DFT results

According to optB88-vdW//rev-vdW-DF2, *SiF₄ → *SiF₃ + *F over Ru(0001) (remark: the same calculation in rev-vdW-DF2 missed its lab check; DFT didn't follow the whole path) has a reaction barrier measured from the adsorbed reactant of 0.67 eV and a transition-state level on the energy profile, with the gas-phase reactant as zero of 0.37 eV.
At the optB88-vdW//rev-vdW-DF2 level, the reaction C6H6* → cyclo[CCHCHCHCHCH]* + H* on Ru/Si-terminated CsCl-type RuSi(110) (remark: the same calculation in rev-vdW-DF2 missed its lab check; the barrier may be too low, as DFT didn't follow the whole path) shows a reaction barrier measured from the adsorbed reactant of 1.11 eV and a transition-state level on the energy profile, with the gas-phase reactant as zero of 0.47 eV.
At the optB88-vdW//rev-vdW-DF2 level, the reaction Al(N(CH3)3)* → Al* + N(CH3)3* on Rh(111) (remark: the same calculation in rev-vdW-DF2 missed its lab check) shows a reaction barrier measured from the adsorbed reactant of 1.07 eV.
According to optB88-vdW//rev-vdW-DF2, the surface reaction Al(CH₃)₂Cl(a) → Al(CH₃)₂(a) + Cl(a) on the Al termination of θ-CuAl₂(001) in the presence of preadsorbed Cu (21.9 atoms per nm²) (in-plane cell area 1.46 nm²) (remark: the same calculation in rev-vdW-DF2 missed its lab check on clean surfaces' barriers; the surface itself rearranges; the layer rearranges into a lower form than its reference; an adsorbed state may be short-lived; it may split as it lands; the layer has a lower arrangement that the search missed; the barrier may be too high, as the path starts above the reactants' lowest state; counts from the reactant's rearranged layer; the top may be too high, as its layer is in a higher form than the reactant's; the layer is metastable) has a reaction barrier measured from the adsorbed reactant of 0.98 eV.